| crystal | symmetry | system | theory | remark | result |
|---|---|---|---|---|---|
| W2Co3Cu | R-3m, no. 166 | - | hybrid DFT (HSE06) | doubtful: the cells may be in different spin or electronic states, so their differences needn't come from the stated change | average DOS within approximately ±0.2 eV of the Fermi level 0.371 states/eV per atom |
| PtSeTe | P-3m1, no. 164 | -0.75% uniaxial strain along [1-100] | rVV10 | - | average DOS within approximately ±0.2 eV of the Fermi level 0.416 states/eV per atom; strain energy 0.412 meV/atom; uniaxial stress σ (positive in tension) -0.770 GPa |
| BaPdBi2 | Cmcm | - | DFT (PBEsol) | - | average DOS within approximately ±0.2 eV of the Fermi level 0.347 states/eV per atom; polycrystalline shear modulus in the Voigt-Reuss-Hill approximation 20.20 GPa; E_Hill 54.00 GPa; ν_H 0.337; polycrystalline P-wave velocity 2.994 km/s; polycrystalline transverse sound velocity 1.486 km/s |
| Zr2TiCu | P4/mmm, no. 123 | - | SOGGA | - | average DOS within approximately ±0.2 eV of the Fermi level 0.784 states/eV per atom; ⟨v_F⟩ 3.046 10⁵ m/s |
| LiO8 | C2, no. 5 | -2.4% biaxial strain in the (001) plane | AM05 | - | average DOS within approximately ±0.2 eV of the Fermi level 0.252 states/eV per atom |
| ZnIr2Sn2 | P-3m1, no. 164 | on the lattice of MgIr2Sn2 | r2SCAN+D3(BJ)-ATM | - | average DOS within approximately ±0.2 eV of the Fermi level 0.402 states/eV per atom |
| SrNiAuGa | R3m, no. 160 | - | hybrid DFT (HSE06) | - | average DOS within approximately ±0.2 eV of the Fermi level 0.450 states/eV per atom; ⟨v_F⟩ 7.261 10⁵ m/s |
| LaCuAl | P-62m, no. 189 | - | DFT (r2SCAN) | - | average DOS within approximately ±0.2 eV of the Fermi level 0.547 states/eV per atom |
| SrMgZnAl2 | I-4m2 | - | WC | - | average DOS within approximately ±0.2 eV of the Fermi level 0.454 states/eV per atom |
| Zr3Ag2PdAl3 | P-62m, no. 189 | - | OFR2 | - | average DOS within approximately ±0.2 eV of the Fermi level 0.485 states/eV per atom |
| Ga3NPAs | P3m1, no. 156 | at 15 GPa | DFT (r2SCAN) | - | average DOS within approximately ±0.2 eV of the Fermi level 0.060 states/eV per atom |
| ScZr4Mg | Cmmm, no. 65 | - | HSE12s | - | average DOS within approximately ±0.2 eV of the Fermi level 0.819 states/eV per atom |